Simulation summary

## a free-standing (10-10) film of 6 cation layers cut from wurtzite (P63mc) ZnO, 2×1 cell, bare, doped with 1 Mg for Zn per 34 Å² cell, dopants in the second cation layer
PBEsol on r2SCAN+rVV10 geometries results
remark: the same calculation in r2SCAN+rVV10 missed its lab check
magnesium segregation energy relative to the mid-slab position, negative values favorable: 0.009 eV per Mg

## free-standing (01-12)-cut membrane of corundum-structured Al<sub>2</sub>O<sub>3</sub> (R-3c) comprising 8 cationic layers, indexed with a 4.8 × 4.8 × 13.0 Å unit cell, 2×2 lateral cell, unpassivated faces, 2 Mg at Al sites plus 1 vacant O site per 97 Å² cell, dopants in the outermost cation layer
LDA on r2SCAN+rVV10 geometries results
remark: the same calculation in r2SCAN+rVV10 missed its lab check
magnesium segregation energy relative to the mid-slab position, negative values favorable: -1.240 eV per Mg